Task: estimate the PBEsol ΔSCF on r²SCAN+rVV10 geometries result for a surface Ru atom (bonded to 9 Ru, and to Cl of the adsorbate; level with the adsorbate-free surface's top heavy atom; one of 7 alike) beside the adsorbed product of the step TiCl4 → TiCl3* + Cl* on bare Ru(0001) (coverage 0.99 per nm²) (remark: its lab check passed, but had no case like this; the product may have lower forms).
Answer: Ru 3d5/2 core-level binding energy relative to EF (calibrated against one experimental peak) 279.72 eV and Ru 3d5/2 BE shift from the substrate signal -0.27 eV